adsorbate-free InP(110), reaction Ga(CH3)3(g) → Ga(CH3)2* + CH3* (dissociative adsorption; Ga(CH3)2 goes to the P atom and CH3 to the In atom) at two top atoms that face each other across a trough (bare In and bare P), slab area 1.47 nm² per cell by HSE06-D3(BJ)//r²SCAN+rVV10 (remark: its k-points omit Γ, so the gap may be too wide) => calculated band gap of the thin slab before the reaction step (surface states included) 2.37 eV, ε_HOMO of the starting slab relative to the vacuum level -5.83 eV, vacuum-referenced LUMO level of the slab prior to the reaction -3.46 eV, calculated HOMO–LUMO gap of the thin slab at the TS (including surface states) 2.39 eV, calculated HOMO–LUMO gap of the thin slab with adsorbed reaction products (including surface states) 2.36 eV